compound  case  method  remark  result
amorphous oxide of In and Ga in the atomic ratio 1:1  O atom (bonded to 3 In at 2.15 to 2.29 Å), defect-free quenched configuration #8  r2SCAN  such values missed their lab check; a learned potential made the glass  quadrupole coupling C_Q of ¹⁷O 3.56 MHz; field-gradient asymmetry η 0.45
amorphous oxide of In and Zn in the atomic ratio 5:1  O atom (bonded to 4 In; 2.95 Å from the defect) at an O vacancy holding two H (charge 0; as two H on metals; the missing O was bonded to 3 In; nearest metals In at 1.8 Å, In at 2.2 Å, In at 2.3 Å, In at 3.1 Å and In at 3.3 Å)  r2SCAN  such values missed their lab check; a learned potential made the glass; includes a lasting rearrangement of the glass  quadrupole coupling C_Q of ¹⁷O 1.90 MHz; field-gradient asymmetry η 0.41
In2O3 with an amorphous structure  O atom (bonded to 4 In at 2.09 to 2.35 Å), defect-free quenched configuration #6  r2SCAN  such values missed their lab check; a learned potential made the glass  quadrupole coupling C_Q of ¹⁷O -1.80 MHz; field-gradient asymmetry η 0.89
amorphous In-Zn oxide (In:Zn = 1:2)  O atom (bonded to 4 Zn; 3.29 Å from the defect) at an O vacancy holding one H (charge -1; as H on metal; the missing O was bonded to 2 In and 2 Zn; nearest metals Zn at 1.9 Å, In at 2.1 Å, In at 2.3 Å, Zn at 2.7 Å and Zn at 3.2 Å)  r2SCAN  such values missed their lab check; a learned potential made the glass; it may ionize in a larger cell; metals trap two of the electrons, and in HSE06 such forms are almost never as stable as charge +1  quadrupole coupling C_Q of ¹⁷O 1.83 MHz; field-gradient asymmetry η 0.22
amorphous oxide of Ga and Zn in the atomic ratio 1:2  O atom (bonded to 2 Ga and 1 Zn; 3.82 Å from the defect) at interstitial H (charge +1; as a hydroxyl; nearest metals Ga at 2.4 Å, Zn at 2.5 Å, Zn at 2.5 Å, Zn at 2.7 Å and Zn at 2.7 Å)  LAK on r2SCAN geometries  such values missed their lab check; a learned potential made the glass; includes a lasting rearrangement of the glass; the sign means little, as η is near 1  quadrupole coupling C_Q of ¹⁷O 3.67 MHz
amorphous In-Ga-Zn-O (In:Ga:Zn = 3:1:1)  O atom (bonded to 2 In and 2 Zn; to 1 In and 2 Zn without the defect; 3.33 Å from the defect) at an O vacancy holding one H (charge -1; as H on metal; the missing O was bonded to 2 In and 2 Zn; nearest metals Zn at 1.7 Å, In at 1.9 Å, Zn at 2.2 Å, In at 2.4 Å and Zn at 3.3 Å)  r2SCAN  such values missed their lab check; a learned potential made the glass; it may ionize in a larger cell; metals trap two of the electrons, and in HSE06 such forms are almost never as stable as charge +1  quadrupole coupling C_Q of ¹⁷O 3.72 MHz; field-gradient asymmetry η 0.17
amorphous oxide of Ga and Zn in the atomic ratio 2:1  O atom (bonded to 2 Ga and 1 Zn; 3.52 Å from the defect) at an O vacancy (charge +2; the missing O was bonded to 3 Ga; nearest metals Ga at 2.7 Å, Ga at 2.7 Å, Ga at 3.3 Å, Zn at 3.3 Å and Ga at 3.3 Å)  HSE06 on r2SCAN geometries  such values missed their lab check; a learned potential made the glass  quadrupole coupling C_Q of ¹⁷O 5.20 MHz
amorphous In-Ga-Zn oxide (In:Ga:Zn = 2:1:3)  O atom (bonded to 2 In, 1 Ga and 1 Zn at 1.84 to 2.30 Å), defect-free, quenched sample 5  r2SCAN  such values missed their lab check; a learned potential made the glass; the sign means little, as η is near 1  quadrupole coupling C_Q of ¹⁷O -2.45 MHz; field-gradient asymmetry η 0.90
amorphous In-Ga-Zn-O (In:Ga:Zn = 1:1:2)  O atom (bonded to 3 In and 1 Zn; 2.57 Å from the defect) at an O vacancy (charge 0; the missing O was bonded to 1 In, 1 Ga and 2 Zn; nearest metals Ga at 1.6 Å, In at 1.6 Å, Zn at 2.7 Å, Zn at 2.9 Å and Ga at 3.1 Å)  HSE06 on r2SCAN geometries  such values missed their lab check; a learned potential made the glass  quadrupole coupling C_Q of ¹⁷O -2.14 MHz
amorphous oxide of Ga and Zn in the atomic ratio 1:1  O atom (bonded to 1 Ga and 2 Zn; 3.11 Å from the defect) at an O vacancy (charge +2; the missing O was bonded to 2 Ga and 1 Zn; nearest metals Ga at 1.7 Å, Ga at 2.0 Å, Zn at 2.3 Å, Ga at 2.6 Å and Ga at 2.7 Å)  HSE06 on r2SCAN geometries  such values missed their lab check; a learned potential made the glass  quadrupole coupling C_Q of ¹⁷O 4.87 MHz
amorphous In-Ga-Zn-O (In:Ga:Zn = 2:1:2)  O atom (neighbours Ga at 1.82 Å (which has 4 O), Zn at 2.01 Å (4 O), In at 2.28 Å (5 O), In at 2.46 Å (6 O); 3.28 Å from the defect) at an O vacancy (charge +2; the missing O was bonded to 3 In; nearest metals In at 2.3 Å, In at 2.4 Å, In at 2.5 Å, Zn at 3.2 Å and In at 3.4 Å)  LAK on r2SCAN geometries  such values missed their lab check; a learned potential made the glass; includes a lasting rearrangement of the glass  quadrupole coupling C_Q of ¹⁷O 2.78 MHz; field-gradient asymmetry η 0.67
melt-quenched amorphous InGaZnO4 (quench rate 270 K/ps)  O atom (bonded to 3 In and 1 Ga; 2.93 Å from the defect) at an O vacancy with one H 4.0 Å away (charge -1; as H on metal; the missing O was bonded to 2 In and 1 Ga; the metals nearest to the vacant site are Zn at 1.7 Å, In at 2.0 Å, In at 2.5 Å, Zn at 3.0 Å and Ga at 3.5 Å)  LAK on r2SCAN geometries  such values missed their lab check; a learned potential made the glass; it may ionize in a larger cell; metals trap two of the electrons, and in HSE06 such forms are almost never as stable as charge +1  quadrupole coupling C_Q of ¹⁷O -1.50 MHz
amorphous oxide of In and Ga in the atomic ratio 1:5  O atom (bonded to 1 In and 2 Ga; 3.46 Å from the defect) at interstitial H (charge -1; as H on metal; nearest metals Ga at 1.6 Å, Ga at 2.9 Å, In at 3.4 Å, In at 3.4 Å and Ga at 3.5 Å)  HSE06 on r2SCAN geometries  such values missed their lab check; a learned potential made the glass; usually not the lowest form at this charge  quadrupole coupling C_Q of ¹⁷O 5.50 MHz
amorphous In-Ga-Zn-O (In:Ga:Zn = 5:1:3)  O atom (bonded to 2 In and 1 Zn; 3.08 Å from the defect) at an O vacancy (charge +2; the missing O was bonded to 2 In and 2 Zn; nearest metals Zn at 2.4 Å, In at 2.6 Å, Zn at 2.6 Å, In at 2.7 Å and In at 3.3 Å)  r2SCAN  such values missed their lab check; a learned potential made the glass; includes a lasting rearrangement of the glass  quadrupole coupling C_Q of ¹⁷O 4.99 MHz; field-gradient asymmetry η 0.39
amorphous In-Ga oxide (In:Ga = 3:1)  O atom (bonded to 4 In at 2.17 to 2.53 Å), defect-free, quenched sample 6  HSE06 on r2SCAN geometries  such values missed their lab check; a learned potential made the glass  quadrupole coupling C_Q of ¹⁷O 3.53 MHz
amorphous In-Ga-Zn-O (In:Ga:Zn = 1:1:4)  O atom (bonded to 1 In, 1 Ga and 2 Zn; 2.93 Å from the defect) at an O vacancy (charge +2; the missing O was bonded to 1 In, 1 Ga and 2 Zn; nearest metals Zn at 2.6 Å, In at 2.6 Å, Ga at 2.7 Å, Zn at 2.8 Å and Ga at 3.2 Å)  LAK on r2SCAN geometries  such values missed their lab check; a learned potential made the glass; the sign means little, as η is near 1  quadrupole coupling C_Q of ¹⁷O -3.82 MHz
amorphous In-Ga-Zn oxide (In:Ga:Zn = 1:3:2)  O atom (bonded to 1 In and 2 Ga; 2.84 Å from the defect) at an O vacancy (charge 0; the missing O was bonded to 1 In and 2 Ga; nearest metals Ga at 1.6 Å, Ga at 1.8 Å, In at 2.5 Å, Ga at 3.0 Å and Zn at 3.2 Å)  r2SCAN  such values missed their lab check; a learned potential made the glass  quadrupole coupling C_Q of ¹⁷O 4.51 MHz; field-gradient asymmetry η 0.53
amorphous Ga-Zn oxide (Ga:Zn = 5:1)  O atom (bonded to 2 Ga and 1 Zn; 2.77 Å from the defect) at interstitial H (charge +1; as a hydroxyl; nearest metals Ga at 2.5 Å, Ga at 2.6 Å, Ga at 2.6 Å, Ga at 2.7 Å and Ga at 3.3 Å)  r2SCAN  such values missed their lab check; a learned potential made the glass; includes a lasting rearrangement of the glass  quadrupole coupling C_Q of ¹⁷O -3.52 MHz; field-gradient asymmetry η 0.62
amorphous In-Ga-Zn-O (In:Ga:Zn = 1:3:6)  O atom (bonded to 2 Ga and 1 Zn; 2.72 Å from the defect) at an O vacancy holding one H (charge -1; as H on metal; the missing O was bonded to 1 Ga and 2 Zn; nearest metals Ga at 1.8 Å, Zn at 1.9 Å, Zn at 2.5 Å, Ga at 2.9 Å and Zn at 3.4 Å)  LAK on r2SCAN geometries  such values missed their lab check; a learned potential made the glass; it may ionize in a larger cell; metals trap two of the electrons, and in HSE06 such forms are almost never as stable as charge +1  quadrupole coupling C_Q of ¹⁷O 3.86 MHz
amorphous In-Ga-Zn-O (In:Ga:Zn = 3:2:1)  O atom (bonded to 2 In and 1 Zn; 3.11 Å from the defect) at an O vacancy with two H 2.1 and 4.1 Å away (charge +2; as one H on metal and a hydroxyl; the missing O was bonded to 1 In and 2 Ga; the metals nearest to the vacant site are Ga at 2.4 Å, In at 2.5 Å, Ga at 2.6 Å, In at 3.2 Å and In at 3.3 Å)  HSE06 on r2SCAN geometries  such values missed their lab check; a learned potential made the glass  quadrupole coupling C_Q of ¹⁷O 5.43 MHz
Ga2O3 with an amorphous structure  O atom (bonded to 3 Ga; 3.47 Å from the defect) at an O vacancy holding one H (charge +1; as H on metal; the missing O was bonded to 3 Ga; nearest metals Ga at 1.8 Å, Ga at 2.1 Å, Ga at 2.4 Å, Ga at 3.2 Å and Ga at 3.5 Å)  HSE06 on r2SCAN geometries  such values missed their lab check; a learned potential made the glass  quadrupole coupling C_Q of ¹⁷O 4.85 MHz
amorphous In-Ga-Zn-O (In:Ga:Zn = 2:3:1)  O atom (bonded to 1 In and 2 Ga; 2.78 Å from the defect) at an O vacancy holding one H (charge -1; as H on metal; the missing O was bonded to 1 In, 2 Ga and 1 Zn; nearest metals In at 1.6 Å, Ga at 2.0 Å, Ga at 2.1 Å, Zn at 2.7 Å and Ga at 3.5 Å)  r2SCAN  such values missed their lab check; a learned potential made the glass; it may ionize in a larger cell; metals trap two of the electrons, and in HSE06 such forms are almost never as stable as charge +1  quadrupole coupling C_Q of ¹⁷O 4.41 MHz; field-gradient asymmetry η 0.56
amorphous oxide of In and Zn in the atomic ratio 2:1  O atom (bonded to 4 In at 2.16 to 2.43 Å), defect-free quenched configuration #3  r2SCAN  such values missed their lab check; a learned potential made the glass  quadrupole coupling C_Q of ¹⁷O 1.86 MHz; field-gradient asymmetry η 0.82
amorphous In-Ga-Zn-O (In:Ga:Zn = 3:1:2)  O atom (neighbours Ga at 1.93 Å (which has 5 O), In at 2.18 Å (6 O), In at 2.20 Å (6 O), In at 2.23 Å (5 O); 3.97 Å from the defect) at an O vacancy with one H 2.0 Å away (charge -1; as H on metal; the missing O was bonded to 3 In; the metals nearest to the vacant site are In at 1.7 Å, In at 1.7 Å, In at 2.2 Å, Ga at 3.6 Å and Ga at 3.6 Å)  r2SCAN  such values missed their lab check; a learned potential made the glass; metals trap two of the electrons, and in HSE06 such forms are almost never as stable as charge +1  quadrupole coupling C_Q of ¹⁷O -3.10 MHz; field-gradient asymmetry η 0.54